First-principles data

We ran B2GP-PLYP-D3(BJ)//ωB97X-D3(BJ) on gaseous MoCl(NCMe)⁻ (quintet, rearranged, anion of: (acetonitrile)chloromolybdenum) (remark: the singlet is spin-contaminated, so the true gap may differ much) and found that its electronic energy of the S = 0 state relative to the S = 2 state is 0.52 eV.